Compound  Space group  System  Theory  Remark  Result
VTi₆Sb₂  P-62m  -  r2SCAN  -  density of states within about 0.4 eV of the Fermi level 0.958 states/eV per atom
Ga₅InMg₆  C2/m  (010) surface, 12.9 Å film  HSE06  -  work function 3.9 eV
AlIrTcTa  F-43m  -  r2SCAN  -  density of states within about 0.2 eV of the Fermi level 0.027 states/eV per atom
CuAgSb  P4/nmm  -  PBEsol  without LO-TO splitting  highest zone-center phonon 178 cm-1
V₂HfP  Cmcm  (110) surface, 12.6 Å film  r²SCAN+D3(BJ)-ATM  -  work function 3.8 eV
CaCsAt₃  P6₃/mmc  point defect K_Cs, 1 in 6  HISS  -  calculated widest gap near the Fermi level 3.775 eV; calculated gap between filled and empty levels 3.775 eV
LaZr2NiN4  Cmcm  Co substituting for Ni, 1 in 4  HSE03  -  net spin moment of the cell 5.726 μB; largest spin moment on one atom 2.205 μB
Zn₅Cd₂S₇  Cm  point defect Sb_Cd (site 1 of 2), 1 in 4  r2SCAN  -  lattice constant a 13.07 Å; lattice constant b 3.869 Å; lattice constant c 11.89 Å; mean distance from the doped site to its 4 nearest neighbours 2.767 Å; change in volume per atom 1.501 %